First-principles data

Formula	Space group	Case	Method	Remark	Result	measured
CaPdAu₄	F4̄3m	-	rSCAN	-	density of states within about 0.2 eV of the Fermi energy 0.207 states/eV per atom	-
Sc₃InO	Pm3̄m	-	PET-OMAD-S (machine-learned potential)	-	compression modulus 100 GPa	-
Ti₂S₂SeTe	P3m1	with the lattice vectors of Hf₂S₂SeTe	r2SCAN+D3(BJ)	-	softest optical mode frequency at q = 0 (negative if unstable) -59.12 cm^-1	-
Sn₂CN₄	Aea2	-	DD-RSH-CAM	-	calculated lowest direct band-gap energy E_dir 3.979 eV	-
Cs2Be2Br3Cl3	P1	-	r2SCAN	-	density ρ 3.281 g/cc; mean distance to the closest neighbouring atom 2.391 angstrom; a 5.856 angstrom; b lattice parameter 7.466 angstrom; c-axis lattice parameter 7.487 angstrom; mean nearest-neighbor distance dNN(Cl) 2.037 angstrom	-
CdCN₂ (cadmium cyanamide)	I4̄2d	(100)-plane biaxial strain: +1.5%	PET-OMAD-S+D3(BJ) (machine-learned potential)	without LO-TO splitting	top zone-centre optical mode 2073 cm^-1	-
SrGa2B2N	I4/mmm	-	PBEsol	without LO-TO splitting	top zone-centre optical mode 1316 cm^-1	-
AgAlS₂ (silver aluminum disulfide)	R3̄m	-	r2SCAN+D3(BJ)-ATM	-	softest optical mode frequency at q = 0 (negative if unstable) 65.92 cm^-1; mean high-frequency relative permittivity 6.422; direction-averaged n(0) 2.534; extraordinary minus ordinary refractive index 0.243	AgAlS2 (chalcopyrite, I-42d): refractive index 2.3
TaWMo2S8	P3m1	-	vdW-DF-cx	-	density of states within about 0.4 eV of the Fermi energy 0.183 states/eV per atom	-
Rb₂KTcO₄	I4̄	-	MACE-MPA-0 (machine-learned potential)	-	Voigt–Reuss–Hill shear modulus 7.93 GPa; Young's modulus E in the Hill approximation 21.59 GPa; c11 60.58 GPa; c12 19.21 GPa; c13 20.30 GPa; c33 22.70 GPa	-
ZnAl₂SnAs₄	I4̄2m	-	PBEsol	-	softest optical mode frequency at q = 0 (negative if unstable) 74.27 cm^-1	-
Ba₂MoCuN	P4/mmm	-	HSEsol	-	calculated band gap 0.00 eV	-
Pd9AlIn2	Immm	-	r2SCAN	-	Al–neighbour distance averaged over the 12 closest atoms 2.761 angstrom	-
PdCu₄	I4/m	-	PBEsol	without LO-TO splitting	top zone-centre optical mode 233 cm^-1	-
PtSi₄C₄Sn	P3m1	-	LDA	-	density of states within about 0.2 eV of the Fermi energy 0.156 states/eV per atom	-
Y₂VCu₃	R3̄m	-	HSE06	-	calculated band gap 0.00 eV	-
W₃VC₄	Amm2	-	r2SCAN+SOC	-	heat of formation -0.20 eV per atom	-
Y₃ZnHgIn	I4/mmm	-	PBEsol	-	heat of formation -0.50 eV per atom	-
Y₃Ag₂	Cmmm	-	PET-OMAD-S (machine-learned potential)	-	atomic volume 25.4 Å3/atom	-
HfTiNbAu	P4mm	-	AM05	doubtful: it includes the strain energy of another functional's geometry	heat of formation -0.28 eV per atom	-
CuAlSnSe₄	I4̄	-	PBEsol	-	atomic volume 24.3 Å3/atom	-
SiGe₅P₆	Cm	-	r2SCAN+D3(BJ)	-	a 6.241 angstrom; b lattice parameter 10.81 angstrom; c-axis lattice parameter 7.910 angstrom; density ρ 3.723 g/cc; mean distance to the closest neighbouring atom 2.309 angstrom; conventional unit-cell parameter β 105.2 °	-
ScNi₂Zn	Immm	-	HISS	-	density of states within about 0.4 eV of the Fermi energy 0.497 states/eV per atom	-
CsTlPb2Cl6	R3	-	r2SCAN	-	calculated band gap 3.14 eV	-